interstitial O near the interface of Al2O3 on As-terminated In0.5Ga0.5As(001) (0.4 Å into the In0.5Ga0.5As from interface 1, the upper As-terminated (001) face of In0.5Ga0.5As against Al2O3, bonded to 3 Al at charge 0, bonded to 3 Al at charge -2, Fermi level at the VBM of In0.5Ga0.5As, against O2 molecules) was studied in r2SCAN (remark: one site in one model; the defect moves or rebonds away from this site; its depth differs with its charge; not checked against measurements), where its defect formation energy E_f for q = -1 equals -4.10 eV and its defect formation energy E_f for q = -2 equals -3.79 eV.
Within DD-PBE0, the O-site F dopant in low-density a-InGaZnO4 (4.75 g/cc) (averaged over sites, Fermi level at E_C, chemical potentials from ½F2 and ½O2) (remark: a learned potential made the glass; not checked against measurements) is found to have an E^f (q = +1) of -0.03 eV.
Within r²SCAN+rVV10//rev-vdW-DF2, CH3N adsorbate on Al/Cu-terminated η2-CuAl(001) slab (axes b < c < a) (remark: the same calculation in rev-vdW-DF2 missed its lab check) is found to have an energy of formation from CH4(g), NH3(g) and H2(g) of 0.88 eV.
CHC(O)CCHO adsorbed on the Ir(100) surface was studied in r²SCAN+rVV10//rev-vdW-DF2 (remark: the same calculation in rev-vdW-DF2 missed its lab check), where its energy of formation from CH4(g), H2O(g) and H2(g) equals 4.34 eV.